DFT results

According to DFT (LDA), the (010) facet of Cu1 Ir2 Si3 Sr2 in Amm2, no. 38 (film thickness 8.4 Å) has an E_vac − EF of 3.18 eV.
At the vdW-DF3-opt1 level, a (100) slab of Sc2 Te1 (~8 Å thick) shows a calculated band-gap energy of 0.00 eV.
At the DFT (r2SCAN) level, O_i (q = 0) in N5 Ta1 Ti2 W2 in P3m1, no. 156 (simulation box of 40 atoms) shows a density of electronic states g(E) within roughly 0.4 eV on either side of the Fermi level of 0.376 states/eV per atom.
At the MACE-MPA-0 (machine-learned potential) level, Sc3Mo4 in I4/mmm shows a G_VRH of 54.45 GPa, an isotropic Young's modulus in the Voigt–Reuss–Hill (VRH) scheme of 140.6 GPa, a single-crystal elastic constant C11 of 263.0 GPa, a single-crystal elastic constant C12 of 40.16 GPa, a single-crystal elastic constant C13 of 68.07 GPa and a single-crystal elastic constant C33 of 151.9 GPa.
At the DFT (LDA) level, Sn_Al (site 1 of 6) in Al6 Cu3 Rh1 in P3m1, no. 156 (1 of 18 replaced) (remark: doubtful: it includes the strain energy of another functional's geometry) shows an energy of substitution of 0.85 eV.
At the DFT (LDA) level, the (10-11) facet of Hf2 Ir3 Y2 in R-3m, no. 166 (film thickness 11.7 Å) (remark: doubtful: it includes the strain energy of another functional's geometry) shows a surface energy of 2.25 J m-2.
According to rev-vdW-DF2, Te substituting for As (next to 1 Al and 3 Ga) in Ga2Al2AsSb3 in Pm (1 in 4) (remark: doubtful: it includes the strain energy of another functional's geometry) has an energy of substitution of 0.46 eV.
At the hybrid DFT (HSE06) level, P substituting for C in Ti2CO in I41/amd (1 in 8) shows a density of electronic states g(E) within roughly 0.4 eV on either side of the Fermi level of 0.275 states/eV per atom.
According to r2SCAN+rVV10, the (110) surface of Sc2CrF8 in C2/m (5.1 Å film) has a largest single-site spin moment (m_max) of 3.261 μ_B.
At the DFT (r2SCAN) level, Zn_Ni (next to 4 Al and 8 Ni) in Al3 Ni5 in Cmmm, no. 65 (1 of 20 replaced) shows an energy of substitution of 0.29 eV.
According to hybrid DFT (HSE06), Ti_Mg in spinel Mg2VO4 (1 of 8 replaced) has a density of electronic states g(E) within roughly 0.4 eV on either side of the Fermi level of 0.000 states/eV per atom, a total spin moment per cell of 6 μ_B and a largest single-site spin moment (m_max) of 1.573 μ_B.
At the MACE-MPA-0 (machine-learned potential) level, Cu2 K1 Na1 Te2 in P-3m1, no. 164 shows a G_VRH of 15.79 GPa, an isotropic Young's modulus in the Voigt–Reuss–Hill (VRH) scheme of 40.04 GPa, a single-crystal elastic constant C11 of 86.41 GPa, a single-crystal elastic constant C12 of 35.74 GPa, a single-crystal elastic constant C13 of 9.88 GPa and a single-crystal elastic constant C33 of 27.56 GPa.